Calculated properties

With LDA, we obtain for W$_4$Cu in I4/mmm, no. 139 (remark: doubtful: it includes the strain energy of another functional's geometry) a formation energy of 0.3 eV/atom.
With r2SCAN, we obtain for BaCa$_3$Te$_4$ in Pm-3m, no. 221 a formation energy of -1.9 eV/atom.
With HSE06, we obtain for MoNiGa in I4mm, no. 107 a formation energy of -0.1 eV/atom.
Calculations on Sr$_2$CaAlN$_3$ in P4/mmm, no. 123 with rVV10 (remark: doubtful: it includes the strain energy of another functional's geometry) yield a formation energy of -0.8 eV/atom.
With LDA, we obtain for Cd4SSeTe2 in Cm (remark: doubtful: it includes the strain energy of another functional's geometry) a formation energy of -0.4 eV/atom.
Calculations on Sc$_2$SSe$_2$ in Immm, no. 71 with MACE-MPA-0 (machine-learned potential) yield a formation energy of -1.8 eV/atom.
Calculations on Ag$_4$Pb$_2$S$_2$Te$_3$Se in P1, no. 1 with PET-OMat-S (machine-learned potential) yield a formation energy of -0.1 eV/atom.
Calculations on AuCd-type MoPt with RPA@r2SCAN yield a formation energy of -0.4 eV/atom.
With HSE06, we obtain for RbAlC2O6 in R-3 a formation energy of -2.0 eV/atom.
With LDA, we obtain for NiAuSn$_2$ in P-3m1, no. 164 a formation energy of -0.3 eV/atom.
With r2SCAN-L, we obtain for Ca$_2$CuIn in P4/mmm, no. 123 a formation energy of -0.3 eV/atom.
With PET-OMat-S (machine-learned potential), we obtain for NiPt$_2$Pd in P4/mmm, no. 123 a formation energy of -0.1 eV/atom.
Calculations on CaBe$_2$P$_2$ in P-3m1, no. 164 with PBEsol yield a formation energy of -0.8 eV/atom.
With LDA, we obtain for TiZrPbSe$_6$ in R3, no. 146 (remark: doubtful: it includes the strain energy of another functional's geometry) a formation energy of -0.8 eV/atom.
With PBEsol, we obtain for AgNiP in F-43m a formation energy of 0.0 eV/atom.
Calculations on SbInO$_3$ in Pnma, no. 62 with r2SCAN+D4 (remark: doubtful: it includes the strain energy of another functional's geometry) yield a formation energy of -1.6 eV/atom.
Calculations on aluminium monoselenide in Fm-3m, no. 225 with RPA@r2SCAN yield a formation energy of -0.5 eV/atom.
With HSE06, we obtain for Y$_2$IrNi$_3$ in R-3m, no. 166 (remark: doubtful: it includes the strain energy of another functional's geometry) a formation energy of -0.5 eV/atom.
With AM05, we obtain for TiWCu$_2$Ge$_4$ in P4mm, no. 99 (remark: doubtful: it includes the strain energy of another functional's geometry) a formation energy of -0.2 eV/atom.
Calculations on SrBaTi$_2$N$_4$ in P4mm, no. 99 with PET-OMat-S (machine-learned potential) yield a formation energy of -1.4 eV/atom.
Calculations on Cs2AuAlH6 in Cm with rev-vdW-DF2 (remark: doubtful: it includes the strain energy of another functional's geometry) yield a formation energy of -0.3 eV/atom.
Calculations on Bi4Te3S3 in Pmn21 with optB86b-vdW (remark: doubtful: it includes the strain energy of another functional's geometry) yield a formation energy of -0.3 eV/atom.
Calculations on BaCaGa in P4/nmm, no. 129 with vdW-DF3-opt2 yield a formation energy of -0.3 eV/atom.
Calculations on Cs$_2$KAlH$_6$ in Fm-3m, no. 225 with MS2 (remark: doubtful: it includes the strain energy of another functional's geometry) yield a formation energy of -0.4 eV/atom.
Calculations on RbKH2 in R3m with SevenNet-0 (machine-learned potential) yield a formation energy of -0.2 eV/atom.
With r2SCAN+rVV10, we obtain for ScTiCu$_4$Al$_2$ in P4/mmm, no. 123 a formation energy of -0.4 eV/atom.
Calculations on Au$_2$Cu in I4/mcm, no. 140 with PBEsol yield a formation energy of 0.0 eV/atom.
With optB86b-vdW, we obtain for Ba$_2$Ca$_2$Ag$_4$As$_3$P in Cm, no. 8 (remark: doubtful: it includes the strain energy of another functional's geometry) a formation energy of -0.8 eV/atom.
Calculations on BaMgZn$_2$Al$_2$ in P-3m1, no. 164 with GAM yield a formation energy of 0.2 eV/atom.
With HSE06, we obtain for BeB$_2$C$_2$ in Pnnm, no. 58 a formation energy of 0.0 eV/atom.
Calculations on ScTi$_3$N$_4$ in Cmmm, no. 65 with OFR2 yield a formation energy of -2.0 eV/atom.
Calculations on CaMgCu in P4/nmm with TM (remark: doubtful: it includes the strain energy of another functional's geometry) yield a formation energy of 0.0 eV/atom.